First-principles data

crystal	system	functional	remark	result
*RuO4 → *RuO3 + *O on Ru(0001) predosed with hydrogen to 11.8 atoms nm⁻²	slab cell with a surface area of 1.02 nm²	RPBE//rev-vdW-DF2	it may split as it lands	activation barrier from the adsorbed reactant 0.32 eV
amorphous Ga-Zn-O with Ga:Zn = 1:1	O atom (of those within 4 Å) whose 1s level changes most at an O vacancy holding one H (charge -1; with two electrons trapped on metals)	r2SCAN ΔSCF	not checked against measurements; a learned potential made the glass; without the cell's charged background, about 0.2 eV higher per unit of positive charge; most sites are probably less stable than at charge +1	core-level O 1s binding-energy shift (relative to its element's mean in the defect-free film, mean over 6 sites) -0.54 eV; core-level O 1s binding-energy shift (relative to its element's mean in the defect-free film, lowest of 6 sites) -1.22 eV; core-level O 1s binding-energy shift (relative to its element's mean in the defect-free film, highest of 6 sites) 0.35 eV
tBuCOOH adsorbed on bare Co(0001)	non-dissociative adsorption, θ = 1.19 nm⁻²	r2SCAN+rVV10	-	shortest bond from adsorbate O to surface Co 2.07 Å; largest change in C-O bond length on adsorption -0.051 Å; largest change in O-H bond length on adsorption 0.034 Å; largest change in C-C bond length on adsorption -0.015 Å
Br atom transfer from adsorbed SiBrCH3 to the Si-terminated NbSi2(10-12) surface, leaving SiCH3*	-	optB88-vdW//rev-vdW-DF2	the same calculation in rev-vdW-DF2 missed its lab check; the saddle has no imaginary mode on a rigid slab; the surface itself rearranges	activation barrier from the adsorbed reactant 0.03 eV